PBE run on monoclinic ordered Ni2In1.5Al1.5 (P2/m, no. 10), +2.4% uniaxial strain along [100] finished: lattice parameter a = 5.296 angstrom, lattice parameter b = 4.175 angstrom, c-axis length = 7.351 angstrom, crystal density = 6.746 g/cc, mean nearest-neighbour (NN) spacing = 2.488 angstrom, shortest Ni–neighbor distance in the first coordination shell = 2.406 angstrom